Simulation summary

Compound  Space group  Method  Remark  Result
monoclinic NpY₂Rb₂O₆  C2/m  HSE06  -  calculated minimum direct band gap 3.62 eV
double perovskite IrLuSr₂O₆  -  HSE06  -  calculated minimum direct band gap 1.15 eV
orthorhombic USm₂O₆  Immm  r2SCAN  4f levels left out  calculated minimum direct band gap 1.99 eV; calculated band gap including spin-orbit coupling 1.79 eV; calculated lowest direct bandgap including spin-orbit interaction 1.86 eV
monoclinic Sn₃Rb₂Cl₈  C2/m  HSE06  -  calculated minimum direct band gap 3.72 eV; calculated band gap including spin-orbit coupling 3.58 eV; calculated lowest direct bandgap including spin-orbit interaction 3.67 eV